Calculations on a 2D sheet of Mo3WO12 with HSEsol yield a calculated Eg^dir of 1.916 eV.